## SnSSe (space group Cm)
PBE+D3(BJ) results
average interlayer spacing: 5.911 Å

## ZrPtS₂Se₂ (space group Pm)
rev-vdW-DF2 results
average interlayer spacing: 5.915 Å

## ordered In₂S₁.₅Te₁.₅ (space group Cm)
PBE+D3(BJ) results
average interlayer spacing: 9.484 Å

## ordered WS₀.₅Se₁.₅ (space group P2/m)
PBE+D3(BJ) results
average interlayer spacing: 6.329 Å